Simulation summary

[PBEsol] InTi4N2S in Amm2, orthorhombic: density of states within about 0.4 eV of the Fermi energy = 0.486 states/eV per atom
[r²SCAN] Hf8InGaC4Te2 in Imm2: density of states within about 0.4 eV of the Fermi energy = 0.239 states/eV per atom, ΔE_mix vs. P-6m2 Hf4GaC2Te and P-6m2 Hf4InC2Te = 6.510 meV atom⁻¹
[PBEsol] Ni13V2 in P-1, triclinic, (001) slab, 12.3 Å thick film: E_surf = 2.8 J/m^2
[SevenNet-l3i5 (machine-learned potential)] PtCoIr in I4mm, tetragonal, Mn substituting for Ir (MnIr), 1 out of 18: substitutional energy = -0.4 eV
[BEEF-vdW] CoRhMnTi in F-43m, cubic (remark: doubtful: it includes the strain energy of another functional's geometry): formation energy = -0.4 eV per atom
[r²SCAN] Y8Ca in I4/mmm, tetragonal, neutral interstitial N (N_{i}), 27-atom simulation cell: largest host-atom relaxation distance = 0.196 angstrom
[BEEF-vdW] CdCaPH in P6_3mc, hexagonal, (11-20) slab, 10.5 Å thick film: valence band maximum below the vacuum level = 4.6 eV
[EAM (force field)] FeTa in Pm-3m, cubic: average volume per atom = 14 Å3/atom
[r²SCAN] Ga3Pd4Ge in R3, rhombohedral, neutral vacant Ge site (VGe), 32-atom simulation cell: density of states within about 0.4 eV of the Fermi energy = 0.287 states/eV per atom
[OFR2] ordered ScSe0.25S0.75 in Pm-3m, cubic: density of states within about 0.4 eV of the Fermi energy = 0.586 states/eV per atom
[HSE06] ZrTe5 in Cmcm, orthorhombic, Co substituting for Zr (CoZr), 1 out of 6 (remark: doubtful: it includes the strain energy of another functional's geometry): substitutional energy = 4.3 eV
[optB88-vdW] Pd3PtSe8 in C2/m, monoclinic: density of states within about 0.4 eV of the Fermi energy = 0.367 states/eV per atom